Calculated properties

formula  space group  system  method  remark  result
pristine Si(100) with tilted dimers in a p(2×2) arrangement  -  SiHCl3 adsorbed, 1.18 nm² surface unit cell  transition-state theory on r2SCAN+rVV10  -  Arrhenius activation energy for molecular desorption (250 °C) 0.31 eV; log10(A_des / s⁻¹) for molecular desorption at 250 °C 15.8; log10(k_des/s⁻¹) for molecular desorption at 150 °C 12.1; log10(k_des/s⁻¹) for molecular desorption at 250 °C 12.8
amorphous In-Ga-Zn-O (In:Ga:Zn = 2:1:2)  -  O atom (bonded to 1 In and 3 Zn; 3.14 Å from the defect) at interstitial H (charge -1; as H on metal; nearest metals Zn at 1.7 Å, In at 1.8 Å, In at 2.4 Å, In at 3.1 Å and Zn at 3.6 Å)  r2SCAN  such values missed their lab check; a learned potential made the glass; usually not the lowest form at this charge; the sign means little, as η is near 1  ¹⁷O quadrupole coupling C_Q (eQV_zz/h) -2.62 MHz; EFG tensor asymmetry 0.98
a free-standing (110) film of 8 cation layers cut from monoclinic (P21/c) HfO2  -  with 1 × (O added as a peroxide) on each face per 38 Å² cell  LDA on r2SCAN+rVV10 geometries  not checked against measurements  specific surface energy (mean of both faces, relative to the crystal and free O2 at 0 K) 1.6 J/m²; formation energy relative to monoclinic P21/c bulk and gas-phase O₂ at 0 K 480.1 meV per cation; reaction energy per O added to the bare film as a peroxide from O₂ (negative if favourable) -0.223 eV; magnitude of the vacuum-level step across the film 0.00 eV
rutile TiO2 with 1 Zr for Ti in 8 formula units  -  (101) film clamped to the lattice of RuO2, space group P-1, the ideal rutile cell's axes, single domain at 0 K and fixed strain  r2SCAN+rVV10 with PBEsol's Born charges and ε∞  this method missed its lab check; a very soft mode makes the permittivity uncertain normal to the film; functionals disagree on whether it's polar; for one orientation of the dopants; undoped rutile TiO2 comes out much too soft  static relative permittivity εr (lowest principal value) 122; second-largest eigenvalue of the total (electronic + ionic) dielectric tensor 139; static dielectric constant κ along the highest-permittivity principal axis 417
gaseous Ru(OH)2⁺  -  quartet, cation of: dihydroxoruthenium  r2SCAN-D4//ωB97X-D3(BJ)  a ground state's spin is unsure  electronic spin-state splitting E_doublet − E_quartet 0.41 eV
Ti–W pair (neutral atoms, isolated)  -  lowest state found, positive when the dipole vector (− to +) points toward W  scalar-relativistic r2SCAN  -  dipole moment function μ(R) at R = 1.3 Å -0.44 D; dipole moment function μ(R) at R = 1.4 Å -0.76 D; dipole moment function μ(R) at R = 1.5 Å -3.51 D; dipole moment function μ(R) at R = 1.6 Å -3.38 D; dipole moment function μ(R) at R = 1.8 Å -2.51 D; dipole moment function μ(R) at R = 2 Å -2.61 D
gas-phase dissociative ionization e⁻ + TaEtCl4 → TaEtCl3 + Cl⁺ + 2 e⁻  -  -  ωB97M-V//ωB97X-D3(BJ)  not checked against measurements  thermochemical threshold at 0 K 16.77 eV
the Al adatom on Al-terminated L12 Al3Lu(110)  -  ideal cut, lowest-energy termination  r2SCAN  not checked against measurements; this ideal face wouldn't be stable in equilibrium  Vineyard pre-exponential factor of the jump rate along [001] 28 THz; magnitude of the imaginary frequency at the saddle point, along [001] 2.7 THz
the gas-phase dissociation Ta(NtBu)(NH2)⁺ → Ta(NtBu)⁺ + NH2  -  -  ωB97M-V//ωB97X-D3(BJ)  not checked against measurements; a ground state's spin is unsure; spin-contaminated  ΔE of dissociation at 0 K 4.57 eV
Si-O bond breaking by acid hydrolysis (H₃O⁺, aqueous) in the Si(CH₃)₂(OH)-OSi(OH)₃ cluster model of a low-dielectric-constant organosilicate  -  associative attack at 1 molar etchant, with 3 more water molecules included explicitly  r2SCAN-D4/SMD//B3LYP-D4  this method missed its lab check; probably too high, as the hydronium must stay beside the bond  Gibbs free energy of association of the separated reactants into the reactant complex at 25 °C 13.9 kJ/mol; Gibbs free energy of the intermediate (adduct) relative to the separated reactants at 25 °C 88.6 kJ/mol; G_rel(TS2) at 25 °C (Si–O bond rupture, isolated reactants = 0) 100.0 kJ/mol; relative Gibbs energy of the post-reaction complex (25 °C, separated reactants as zero) 43.7 kJ/mol
Ta₄N₅  I4/m  -  rev-vdW-DF2  not checked against measurements  E_form -1.2 eV per atom
InGaZnO₄ in the amorphous state  -  O atom (bonded to 2 Ga and 1 Zn; 3.77 Å from the defect) at interstitial H (charge -1; as a hydroxyl; nearest metals Zn at 2.4 Å, Ga at 2.6 Å, In at 2.6 Å, In at 2.9 Å and Zn at 3.2 Å)  r2SCAN  such values missed their lab check; a learned potential made the glass; it may ionize in a larger cell; metals trap two of the electrons, and in HSE06 such forms are almost never as stable as charge +1; includes a lasting rearrangement of the glass  ¹⁷O quadrupole coupling C_Q (eQV_zz/h) 3.22 MHz; EFG tensor asymmetry 0.20